Simulation summary

| crystal | case | theory | remark | ground-state Bader charge of Mo [e] | final-state Bader charge of Mo, including the core-hole charge [e] |
|---|---|---|---|---|---|
| pristine Mo(110) | surface Mo atom (bonded to 10 Mo, and to Cl and Hf of the adsorbate; level with the adsorbate-free surface's top heavy atom; one of 2 alike) beside intact adsorbed HfCp2Cl2, coverage 0.89 per nm² | r2SCAN on r2SCAN+rVV10 geometries | at best metastable, as a reacted form is lower | 0.03 | -0.42 |